{"formula": "orthorhombic Al2TaHf", "sg": "Cmmm, #65", "xc": "r²SCAN+rVV10", "remark": "doubtful: it includes the strain energy of another functional's geometry", "E_f [eV per atom]": -0.32}
{"formula": "orthorhombic Zn2InBaGe", "sg": "Imm2, #44", "xc": "SevenNet-l3i5 (machine-learned potential)", "E_f [eV per atom]": -0.35}
{"formula": "orthorhombic Mo3ZrCN", "sg": "Imm2, #44", "xc": "GGA-PBEsol", "E_f [eV per atom]": -0.46}
{"formula": "HfZr2MoN4", "sg": "Pmmm", "xc": "GGA-PBEsol", "E_f [eV per atom]": -1.51}
{"formula": "rhombohedral Al3PdHf2", "sg": "R-3m, #166", "xc": "HSE06 hybrid DFT", "E_f [eV per atom]": -0.71}
{"formula": "CaAuSi", "sg": "P-6m2", "xc": "HSE06 hybrid DFT", "E_f [eV per atom]": -0.62}
{"formula": "SrCo2Al3", "sg": "P6/mmm", "xc": "SevenNet-l3i5 (machine-learned potential)", "E_f [eV per atom]": -0.32}
{"formula": "rhombohedral Ga4CdP4Te", "sg": "R3m, #160", "xc": "r2SCAN meta-GGA", "E_f [eV per atom]": -0.43}
{"formula": "Y3CuSnS7", "sg": "P63", "xc": "GGA-PBEsol", "E_f [eV per atom]": -1.51}
{"formula": "Ba2CaO3", "sg": "Immm", "xc": "mBEEF", "E_f [eV per atom]": -2.87}
{"formula": "trigonal Cs3Cl2I", "sg": "P-3m1, #164", "xc": "WC", "E_f [eV per atom]": -1.91}
{"formula": "monoclinic Au4Ta", "sg": "C2/m, #12", "xc": "optB88-vdW", "remark": "doubtful: it includes the strain energy of another functional's geometry", "E_f [eV per atom]": 0.03}